{"compound": "rhombohedral RbTmS2(0001) with a rock-salt MgO(100) overlayer", "method": "r2SCAN+rVV10", "work of separation [J/m²]": 0.131, "shortest distance across [Å]": 3.99, "interface dipole [eV]": 0.194}
{"compound": "tetragonal Hf2Si(001) with a cubic TiC(100) overlayer", "method": "r2SCAN+rVV10", "work of separation [J/m²]": 3.40, "shortest distance across [Å]": 2.31, "contact potential [eV]": 0.237}
{"compound": "M'-GdTaO4(010) with a cubic Xe(111) overlayer", "method": "r2SCAN+rVV10", "work of separation [J/m²]": 0.209, "shortest distance across [Å]": 3.51, "interface dipole [eV]": -0.196}
{"compound": "cubic KCl(110)/chalcopyrite AgGaTe2(110) interface", "method": "r2SCAN+rVV10 with HSE06 band edges", "valence offset (film less substrate) [eV]": -3.66, "conduction offset (film less substrate) [eV]": 1.88}
{"compound": "6H SiC(10-10) with a cubic SnTe(100) overlayer", "method": "r2SCAN+rVV10", "work of separation [J/m²]": 2.53, "shortest distance across [Å]": 2.18, "interface dipole [eV]": -0.219}
{"compound": "cubic SrHg(100)/kesterite Cu2ZnSnS4(100) contact", "method": "r2SCAN+rVV10 with HSE06 band edges", "remark": "this method failed a lab check: a barrier's change between two metals on one substrate", "electron barrier [eV]": -0.00423, "hole barrier [eV]": 1.33}
{"compound": "cubic GaP(110) with a δ-NbN(100) overlayer", "method": "r2SCAN+rVV10", "shortest distance across [Å]": 2.58, "interface dipole [eV]": -1.85}
{"compound": "P-4m2 InGaAs2(112) [zincblende (110)] on R-3m Sr2NBr(10-14)", "method": "r2SCAN+rVV10 with HSE06 band edges", "valence offset (film less substrate) [eV]": 0.710, "conduction offset (film less substrate) [eV]": -1.61}
{"compound": "sulvanite-type Cu3TaTe4(110) with an ilmenite-type CaSnO3(01-12) overlayer", "method": "r2SCAN+rVV10", "work of separation [J/m²]": 0.689, "shortest distance across [Å]": 1.88, "interface dipole [eV]": -0.458}
{"compound": "NiTc/a-Al2O3 interface", "method": "DFT (r2SCAN)", "remark": "a learned potential made the glass; this method failed a lab check: effective work function on HfO₂", "effective work function [eV]": 4.34}
{"compound": "trigonal Pd3P2S8(0001)/hexagonal WSe2(0001) interface", "method": "r2SCAN+rVV10 with HSE06 band edges", "valence offset (film less substrate) [eV]": -1.89, "conduction offset (film less substrate) [eV]": -0.779}
{"compound": "CoIn3", "space_group": "P4_2/mnm", "method": "DFT (r2SCAN)", "bulk modulus [GPa]": 83}
{"compound": "hexagonal Ru(0001) with a rhombohedral Bi3Se4(0001) overlayer", "method": "r2SCAN+rVV10", "work of separation [J/m²]": 2.17, "shortest distance across [Å]": 2.43, "contact potential [eV]": -0.468}
{"compound": "P63/mmc AuSn(0001) on F-43m BeS(110)", "method": "r2SCAN+rVV10", "shortest distance across [Å]": 2.35, "interface dipole [eV]": -0.713}
{"compound": "InAlAs2(001) contacted by Lu3Si5", "method": "r2SCAN with HSE06 band edges", "remark": "this method failed a lab check: a barrier's change between two contacts on one III–V crystal; this method failed a lab check: a barrier's change between two nitrides or other such compounds on Si or Ge", "electron barrier [eV]": 0.871, "hole barrier [eV]": 0.489}
{"compound": "rhombohedral NaLuS2(0001) with a fcc Ag(111) overlayer", "method": "r2SCAN+rVV10", "shortest distance across [Å]": 2.90, "interface dipole [eV]": 1.60}
{"compound": "monoclinic Ba3As14(011) with a cementite-type Cr3C(010) overlayer", "method": "r2SCAN+rVV10", "remark": "this method failed a lab check: work of separation", "work of separation [J/m²]": 3.50}
{"compound": "Mo(110)/MgF2(100)", "method": "r2SCAN+rVV10", "spacing [Å]": 2.16}
{"compound": "Er5Si3 on Si(001)", "method": "DFT (r2SCAN)", "interface energy [J/m²]": 0.708}
{"compound": "Al0.375Ga0.625As0.5Sb0.5/In0.375Al0.625As0.6875Sb0.3125 heterostructure, pseudomorphic on InP(001)", "method": "HSE06+SOC", "electron barrier from the first layer into the second [eV]": -0.0194, "hole barrier from the first layer into the second [eV]": 0.147, "computed first layer's gap [eV]": 1.20, "computed second layer's gap [eV]": 1.33}
{"compound": "SnSe on Bi2Te2Se", "method": "HSE06 with r2SCAN's spin-orbit shift", "remark": "unreliable, as it has next to no gap", "computed upper sheet's gap [eV]": 1.51}
{"compound": "tetragonal AgGaSe2(101) with a hexagonal Hf3Al3C5(0001) overlayer", "method": "r2SCAN+rVV10", "shortest distance across [Å]": 2.39, "interface dipole [eV]": -1.91}
{"compound": "tetragonal W2B(101)/rhombohedral GeTe(11-20) contact", "method": "r2SCAN+rVV10 with HSE06 band edges", "remark": "this method failed a lab check: a barrier's change between two metals on one substrate", "electron barrier [eV]": 0.529}
{"compound": "orthorhombic InGaN2(010) [wurtzite (10-10)]/rhombohedral IrF3(01-12) interface", "method": "r2SCAN+rVV10 with HSE06 band edges", "valence offset (film less substrate) [eV]": -0.0681, "conduction offset (film less substrate) [eV]": -1.70}